Computed values

Q: What does r2SCAN ΔSCF on r2SCAN+rVV10 geometries give for a C atom (in CH3; bonded to 3 H, and to 3 Rh of the surface; one of 2 alike) of reacted InMe3 (split into CH3In (on Rh) and 2 × CH3 (on Rh)) on bare (111)-oriented rhodium surface (coverage 1.01 per nm²) (remark: its lab check passed, but had no case like this; other products may be lower)?
A: The binding energy E_b of the carbon 1s level with respect to the Fermi energy after calibration to one experimental line is 284.09 eV.

Task: estimate the RPBE ΔSCF on r2SCAN+rVV10 geometries result for a C atom (in CH3; bonded to 3 H, and to Si of the surface) of reacted Pt(MeCp)Me3 (split into C8H13Pt (on Si) and CH3 (on Si)) on bare NiSi(010), in the setting Pnma, whose b is the shortest axis (coverage 0.89 per nm²) (remark: its lab check passed, but had no case like this; the thin slab distorts; the surface is metastable, as it has a lower form; other products may be lower).
Answer: binding energy E_b of the carbon 1s level with respect to the Fermi energy after calibration to one experimental line 283.66 eV